Computed values

| formula | space group | theory | result |
|---|---|---|---|
| C19H14Cl2N2O | P-1 | r2SCAN+rVV10 | dNN(C–Cl) 1.73 Å |
| C14H15NO | P-1, No. 2 | r2SCAN+rVV10 | dNN(H–O) 1.01 Å; dNN(H–N) 1.02 Å; dNN(C–H) 1.08 Å; dNN(C–O) 1.36 Å; dNN(C–C) 1.39 Å |